DFT results

We ran r²SCAN on MgNbN2 (I41/amd) and found that its shear modulus of elasticity is 182 GPa and its tensile modulus is 439 GPa. When monoclinic Mo2Be3B2 (11-2) (C2/m) is calculated with r²SCAN, the surface energy per unit area is 2.57 J/m². When cubic Zr4MoZn3 (Im-3m) is calculated with r²SCAN, the bulk modulus B is 124 GPa. We ran r²SCAN on cubic Zr4Zn2S (Fd-3m) and found that its density ρ is 6.39 g/cm^3, its decomposition energy (negative if stable) is 33 meV atom⁻¹, its cohesive energy is 4.79 eV/atom and its Fermi-level density of states is 0.72 per eV per atom. We ran r²SCAN on monoclinic CsPdAs (P2_1/c) and found that its E_surf for the lowest-energy termination of the most easily formed face is 0.16 J/m². We ran r²SCAN+rVV10 on tetragonal Ti3Tc2Zn (P4/mmm) and found that its volume per atom is 14.9 Å³ per atom. We ran HSE06 on monoclinic As2Te3 (P2_1/c) and found that its calculated E_g is 1.10 eV. When it is measured, the band gap is 1.0 eV. We ran r²SCAN on hexagonal DyCu3Ga2 (P6/mmm) and found that its heat of formation is -0.35 eV/atom. We ran r²SCAN on tetragonal BaPbBr2F2 (111) (P4mm) and found that its surface energy per unit area is 0.32 J/m². We ran r²SCAN+rVV10 on rhombohedral Nb2Cr2C3 (10-17) (R-3m) and found that its WF is 4.02 eV. We ran the study of doping limits (r²SCAN+rVV10, against HSE06's band edges) on wurtzite InSb and found that its n-type doping limit below the conduction band minimum is -0.71 eV and its E_F − E_V at the p-type doping limit is -0.77 eV. We ran HSE06 on tetragonal Bi15V16AsO64 (I-4m2) and found that its calculated E_g is 3.60 eV. We ran r²SCAN on tetragonal Ca5Bi3O (112) (I4/mcm) and found that its WF is 3.02 eV. We ran r²SCAN+rVV10 on NaCl-type MgSe and found that its elongation of the equilibrium morphology is 1, its Wulff shape flatness is 1, its area-weighted mean surface energy from the Wulff construction is 0.527 J/m² and its nanoparticle formation energy (size 5 nm) is -1.374 eV/atom. When Ca7MgF16 (Fm-3m) is calculated with PBE0, the volume per atom is 13.1 Å³ per atom. We ran r²SCAN on orthorhombic Sm3Rh2Ge3 (041) (Cmcm) and found that its WF is 3.04 eV. We ran r²SCAN on CuCd2GaTe4 (I-4) and found that its shear modulus of elasticity is 20 GPa and its tensile modulus is 51 GPa. When a neutral O vacancy in wolframite-type ScTaO4 is calculated with r²SCAN, the energy to create a vacancy of the most electronegative constituent is 6.57 eV and the change in net spin moment caused by a single vacancy is 0.00 μB. When hexagonal V2Cu3Sb4 (P6_3/mmc) (spin-paired calculation) is calculated with r²SCAN, the density ρ is 7.84 g/cm^3, the cohesive energy is 3.54 eV/atom and the Fermi-level density of states is 0.494 per eV per atom. We ran r²SCAN on K2NiF4-type Ba2ZrO4 and found that its elongation of the equilibrium morphology is 1, its Wulff shape flatness is 1.442, its area fraction of the dominant facet family in the Wulff shape is 40 %, its area-weighted mean surface energy from the Wulff construction is 0.83 J/m², its nanoparticle formation energy (size 5 nm) is -3.259 eV/atom and its sphericity Ψ of the equilibrium particle shape is 0.87. When Y6WO12 (R-3) is calculated with r²SCAN, the density ρ is 5.89 g/cm^3, the decomposition energy (negative if stable) is -9 meV atom⁻¹ and the cohesive energy is 7.14 eV/atom. Experiment gives Y6WO12 (Fm-3m) a density of 6 g/cm³. We ran r²SCAN with the RPA's correction on a neutral Mg vacancy in orthorhombic MgGeN2 (Pna21) and found that its V_Mg formation energy (RPA-corrected) is 7.44 eV. We ran the study of a molecule's splitting in DFT (r²SCAN, on a path from the gas that only a learned potential relaxed) on 211 MAX phase V2AlC (0001) (remark: on the V side of (0001)) and found that its H2 dissociation barrier starting from the gas-phase molecule at the r2SCAN level is 0 eV. We ran HSE06 on orthorhombic Ca3As4 (Fdd2) and found that its calculated lowest direct bandgap is 1.26 eV and its calculated band gap with SOC is 0.95 eV. When triclinic InGa2AlO6 (P-1) is calculated with r²SCAN+rVV10, the heat of formation is -2.37 eV/atom. We ran HSEsol on trigonal Ba6PtTi5O18 (P3m1) and found that its magnetic moment per atom is 0.00 μB per atom. We ran r²SCAN with spin-orbit coupling on tetragonal In2GeSe (I-42d) and found that its split-off energy Δ_0 at the VBM in r²SCAN is 0.242 eV, its r2SCAN spin splitting at the valence band maximum is 4 meV, its r²SCAN spin-splitting energy ΔE at the CBM is 0.000 meV, its linear spin-splitting coefficient at the conduction band minimum (r2SCAN) is 0.81 eV Å and its r2SCAN Rashba fraction of the CBM spin texture is 0.00 %. When trigonal Sr2SeBr2 (P-3m1) is calculated with r²SCAN+rVV10, the bulk modulus B is 22 GPa. We ran r²SCAN+rVV10 on rock-salt CaO (Fm-3m) (no spin) and found that its density ρ is 3.41 g/cm^3 and its cohesive energy is 5.81 eV/atom. In experiments on CaO (Fm-3m), the cohesive energy is 254 kcal/mol. In experiments on CaO (cubic, Fm-3m), the density is 3.34 g/cm³ (298 K). When a Br interstitial in triclinic Ge3Si13 (P1) is calculated with r²SCAN (remark: may include the filling of a band, with the framework broken), the binding energy of a single interstitial Br atom is -3.29 eV. We ran r²SCAN on monoclinic Ta11GaSi24 (C2) and found that its magnetic moment per atom is 0.00 μB per atom. When wurtzite-derived Mg2SbN3 (Cmc21) is calculated with r²SCAN+rVV10, the density ρ is 4.38 g/cm^3, the decomposition energy (negative if stable) is 28 meV atom⁻¹ and the cohesive energy is 4.05 eV/atom.